DFT results

Q: What does r2SCAN give for BeZn3Te4 [P-43m]?
A: The lattice constant a is 6.001 Å.

Q: What does r²SCAN+SOC give for tantalum substituting for zirconium (Ta_Zr) (next to 8 In and 4 Zr) in Zr4AuIn3 [P4/mmm] (1 in every 16 substituted)?
A: The density of states within about 0.4 eV of the Fermi level is 0.620 states/eV per atom.

Task: estimate the r2SCAN result for the (001) Au6Cu5 surface [Immm] (5.9-Å-thick slab).
Answer: density of states within about 0.2 eV of the Fermi level 0.265 states/eV per atom

Q: What does PET-OMat-S (machine-learned potential) give for the (0001) surface of Ag6Al [R-3] (4.7 Å film)?
A: The surface energy is 0.74 J/m².

Task: estimate the HSE06 result for iron substituting for zirconium (Fe_Zr) (site 1 of 4) in Zr5Te6 [P-3m1] (1 in every 15 substituted).
Answer: net spin moment of the cell 2.417 μB and largest spin moment on one atom 3.015 μB

Q: What does r2SCAN give for LaRuIrAsP [C222_1]?
A: The density is 9.540 g/cm³, the mean distance to the nearest neighbour is 2.523 Å, the lattice constant a is 5.712 Å, the lattice constant b is 11.50 Å, the lattice constant c is 5.704 Å and the mean distance from As to its 4 nearest neighbours is 2.455 Å.

Task: estimate the PBEsol result for a neutral Sc vacancy in ScHf2Ga9 [P4/mmm] (48-atom cell, from the pure elements).
Answer: formation energy 2.31 eV

Q: What does HISS give for the (100) AgZn2GaS4 surface [I-42m] (13.7-Å-thick slab)?
A: The electron affinity is 4.40 eV.

Task: estimate the mBEEF result for a neutral platinum vacancy (V_Pt) in PtNi3GeSi3 [R3] (periodic cell with 32 atoms).
Answer: density of states within about 0.4 eV of the Fermi level 0.396 states/eV per atom

Q: What does r2SCAN give for the (110) TiAuZn2 surface [Fm-3m] (4.4-Å-thick slab)?
A: The density of states within about 0.2 eV of the Fermi level is 0.941 states/eV per atom.

Q: What does r2SCAN give for Cl substituting for O in Cs3MoO3F3 [R3] (1 in 9)?
A: The net spin moment of the cell is 1 μB.

Q: What does r2SCAN give for platinum substituting for palladium (Pt_Pd) in CaPd2NiGa4 [R-3m] (1 in every 8 substituted)?
A: The density of states within about 0.4 eV of the Fermi level is 0.370 states/eV per atom.

Task: estimate the PBEsol result for the (100) Bi2O2S surface [Pnnm] (5.7-Å-thick slab).
Answer: ionization energy 5.25 eV

Q: What does r²SCAN+SOC give for the (100) CaAuAl surface [P4/nmm] (10.7-Å-thick slab)?
A: The surface energy is 1.02 J/m².

Task: estimate the PBEsol result for tantalum substituting for molybdenum (Ta_Mo) (site 1 of 2) in LiAlMo2O8 [P-1] (1 in every 8 substituted) (remark: doubtful: the cell isn't fully relaxed).
Answer: net spin moment of the cell 1 μB and largest spin moment on one atom 0.423 μB

Task: estimate the PBEsol result for a neutral palladium vacancy (V_Pd) in PdAl5 [I4/mcm] (periodic cell with 48 atoms).
Answer: density of states within about 0.4 eV of the Fermi level 0.305 states/eV per atom

Q: What does HSE12 give for the (110) ScPdIn2 surface [C2/m] (4.5-Å-thick slab)?
A: The work function is 3.97 eV.

Q: What does PBEsol give for the (010) PdNi2P surface [Cmcm] (8.3-Å-thick slab)?
A: The density of states within about 0.2 eV of the Fermi level is 0.634 states/eV per atom.

Q: What does r2SCAN give for Fe2MnGeN [I4/mcm] (remark: not the ground state; doubtful)?
A: The volume is 11.7 Å³ per atom.

Q: What does r2SCAN give for tantalum substituting for strontium (Ta_Sr) in SrHgPb [Cmc2_1] (1 in every 8 substituted)?
A: The density of states within about 0.4 eV of the Fermi level is 0.370 states/eV per atom.

Q: What does PBEsol give for Ca4Ag16BiSb3 [P-43m]?
A: The bulk modulus is 81 GPa.

Task: estimate the LDA result for the (010) Ba2Al surface [C2/m] (9.1-Å-thick slab).
Answer: density of states within about 0.2 eV of the Fermi level 1.280 states/eV per atom

Q: What does PBEsol+SOC give for the (010) PbCl2-type EuCl2 surface (8.8-Å-thick slab)?
A: The surface energy is 0.22 J/m².

Task: estimate the TM result for the (001) TiCoGa2 surface [Cmcm] (6.2-Å-thick slab).
Answer: calculated band gap 0.00 eV

Task: estimate the HSE06 result for Co5Ir7 [Cmmm] (remark: doubtful: the cell isn't fully relaxed).
Answer: formation energy -0.04 eV per atom

Q: What does r2SCAN give for neutral tin on the scandium site (Sn_Sc) in Sc6Sn2O [P-3m1] (periodic cell with 27 atoms)?
A: The largest shift of a host atom is 0.257 Å.

Q: What does PET-OMat-S (machine-learned potential) give for Zr4Ti4Cu3Ag [I4mm] (remark: doubtful: the cell and its end members may not have kept one structure)?
A: The energy of mixing from ZrTiAg and ZrTiCu in the P4/nmm structure is 8.778 meV/atom.

Task: estimate the SOGGA result for S substituting for N (site 2 of 2) in Ga6N2PAs3 [P1] (1 in 4) (remark: doubtful: it includes the strain energy of another functional's geometry).
Answer: substitution energy -0.75 eV

Q: What does HSE06 give for the (100) TlCuF3 surface [I4/mcm] (8.9-Å-thick slab) (remark: doubtful: it includes the strain energy of another functional's geometry)?
A: The surface energy is 0.17 J/m².

Task: estimate the PBEsol result for a neutral Si vacancy in Ge15Si [Cm] (64-atom cell, Ge-rich) (remark: doubtful: it relaxed to a cell whose proportions differ from the given one's by over 8%).
Answer: formation energy 2.31 eV

Task: estimate the PBEsol result for the (10-10) Mg3Y3Au2Cu surface [P-62m] (6.5-Å-thick slab).
Answer: surface energy 1.32 J/m²

Task: estimate the HSE06 result for Hf2ZrNi [P4/mmm] (remark: doubtful: it includes the strain energy of another functional's geometry).
Answer: formation energy -0.15 eV per atom